DFT results

r²SCAN+U shifted to the HSE06 gap run on ZnCoO3 (space group P-1) finished: 589 nm refractive index for polarization 20° off the c-axis = 2.90, refractive index for 589 nm light polarised at an angle of 61° to the b-axis = 3.19, principal refractive index at 589 nm (23° from a) = 3.31